(0001) face of beta-Si₃N₄ carrying 6.0 NH₂ and 6.0 NH groups per square nanometer, etch step (*N)2(*NH)SiBr + HF(g) + H2O(g) → (*N)2(*NH)SiF + HBr(g) + H2O(g) (HF replacing Br, with H2O as the proton's relay), 1.50 nm² cell by r²SCAN+rVV10 -> highest occupied orbital energy of the initial slab on the absolute vacuum scale -4.57 eV, vacuum-aligned LUMO level of the starting slab -0.64 eV, vacuum-aligned highest occupied level of the product slab, free of gaseous products -4.51 eV, vacuum-referenced energy of the slab's lowest unoccupied state after reaction and desorption of any volatile product -0.61 eV